BaSrCoVO6 (space group F-43m) / DFT-HSE06 / calculated electronic band gap 2.64 eV
monoclinic TiZrSe3Te (space group Cm), at a pressure of 1.5 GPa / r2SCAN+rVV10 / calculated electronic band gap 0.00 eV
monoclinic Sn6H18F2N2Pd (space group C2/m), at a pressure of 3 GPa / rVV10 / calculated electronic band gap 1.39 eV
orthorhombic Ta4CoNi3Si4 (tantalum cobalt nickel silicide) (space group Pmm2) / HISS / calculated electronic band gap 0.00 eV
triclinic Ca5MgIr2O12 (calcium magnesium iridium oxide) (space group P1) / DFT-HSE06 / calculated electronic band gap 1.84 eV
C6H12Se2 (space group P-1) / HSE06+D3 / calculated electronic band gap 2.76 eV
cubic intermetallic TiIn7 (space group Fm-3m) / PBEsol+DMFT / calculated electronic band gap 0.00 eV
tetragonal intermetallic MnGaAl2 (space group I4/mmm) / PBEsol+SOC / calculated electronic band gap 0.00 eV
cubic PdBr2 (palladium bromide) (space group Pa-3) / HISS / calculated electronic band gap 0.00 eV
monoclinic HfRu3Si4 (hafnium ruthenium silicide) (space group Pm) / SOGGA / calculated electronic band gap 0.00 eV
orthorhombic Hf2PdO (hafnium palladium oxide) (space group Cmcm) / DFT-HSE06 / calculated electronic band gap 0.00 eV
Ba4PtTeI2 (space group P2/m) / DFT-PBEsol / calculated electronic band gap 0.00 eV
TaZnIn2 (space group P4/mmm) / BEEF-vdW / calculated electronic band gap 0.00 eV
GdIn2 (space group P6/mmm) / DFT-HSE06 / calculated electronic band gap 0.00 eV
monoclinic intermetallic NiAgCu6 (space group P2/m), at a pressure of 2.5 GPa / DFT (LDA) / calculated electronic band gap 0.00 eV
211 MAX phase AlV2C, biaxial ε∥ = -1.6%, (11-20) plane / DFT (LDA) / calculated electronic band gap 0.00 eV [expt.: unstrained AlV2C (MAX phase, P63/mmc): band gap 0 eV (a metal, no gap)]
cubic intermetallic CuPtAgAl (space group F-43m) / DFT-HSE06 / calculated electronic band gap 0.00 eV
orthorhombic PbS (lead sulfide) (space group Amm2) / mBJ / calculated electronic band gap 0.70 eV [expt.: PbS (NaCl type, Fm-3m): band gap 0.42 eV]
cubic CrFe3Te4 (chromium iron telluride) (space group P-43m), biaxial ε∥ = -3%, (001) plane / DFT-r2SCAN / calculated electronic band gap 0.00 eV
Mn3Sn2 (space group Pnma), -2.25% biaxial strain in the (001) plane / mTASK / calculated electronic band gap 0.00 eV
orthorhombic intermetallic Nb6Cr5Ni (space group Immm), ε_[001] = -2.4%, uniaxial / r2SCAN+SOC / calculated electronic band gap 0.00 eV
tetragonal intermetallic Y2ZrIr3 (space group P4/mmm) / DFT-HSE06 / calculated electronic band gap 0.00 eV
rhombohedral GeAs2Te4 (space group R-3m), ε_[11-20] = -1%, uniaxial / DFT-HSE06 / calculated electronic band gap 0.33 eV
orthorhombic Ca2Co3NiSi4 (calcium cobalt nickel silicide) (space group C222), in the unit cell of Yb2Co3NiSi4 / BEEF-vdW / calculated electronic band gap 0.00 eV
orthorhombic HOF (space group P212121) / HSE12 / calculated electronic band gap 7.22 eV
hexagonal K2AgAuS2 (potassium silver gold sulfide) (space group P-6m2) / r2SCAN+D3(BJ)-ATM / calculated electronic band gap 0.00 eV
tetragonal CsCuC2 (cesium copper carbide) (space group P4/mmm), in the unit cell of RbCuC2 / DFT-HSE06 / calculated electronic band gap 2.73 eV
Zr2SiGeO8 (space group I-4m2) / DFT-PBEsol / calculated electronic band gap 4.68 eV
tetragonal FeAu4PdSb (iron gold palladium antimonide) (space group P4/mmm) / DFT-r2SCAN (remark: not the ground state) / calculated electronic band gap 0.00 eV
tetragonal intermetallic ScAu6Bi (space group P4/mmm) / DFT-HSE06 / calculated electronic band gap 0.00 eV
rhombohedral CoB2SnO6 (space group R-3) / DFT-HSE06 / calculated electronic band gap 4.46 eV
cubic intermetallic Nb7Ru (space group Im-3m), ε_[001] = +4.5%, uniaxial / DFT-HSE06 / calculated electronic band gap 0.00 eV